DFT results

Within rVV10, a two-dimensional crystal of MoTe4Br in No. 2 (2 layers) is found to have an ionization potential (IP) of 5.12 eV.
The (111) surface plane of Au (gold) in No. 225 (9.4 Å film) was studied in r2SCAN+D3(BJ), where its electronic density of states near the Fermi level (within about 0.2 eV) equals 0.287 states/eV per atom.
Within HSEsol, GeSc2TiO6 in No. 146 is found to have a calculated band gap E_g of 2.68 eV.
HfGeSi4N8 in No. 82 was studied in GFN1-xTB (tight binding), where its effective mass of electrons equals 1.20 mₑ.